Calculated properties

Task: estimate the PBE result for monoclinic indium gallium nitride InGaN2 (space group Cm, No. 8) (remark: doubtful: it includes the strain energy of another functional's geometry).
Answer: ΔH_mix relative to InN (P63mc) and GaN (P63mc) 18.76 meV per atom